Computed values

r²SCAN run on Mo2Ti2CN3 (space group Imm2), (100)-oriented surface, 7.2 Å thick film finished: density of states within about 0.2 eV of the Fermi energy = 0.470 states/eV per atom